Simulation summary

- a-InGaZnO4 (cooling rate 3 K/ps), In atom (bonded to 4 O; 3.80 Å from the defect) at an O vacancy (charge +2; the missing O was bonded to 2 In, 1 Ga and 1 Zn; nearest metals Zn at 2.0 Å, In at 2.4 Å, Ga at 2.6 Å, In at 2.8 Å and Zn at 3.2 Å): LAK on r2SCAN geometries (remark: such values missed their lab check, which had only other elements; a learned potential made the glass) ¹¹⁵In nuclear quadrupole coupling constant (C_Q) -211 MHz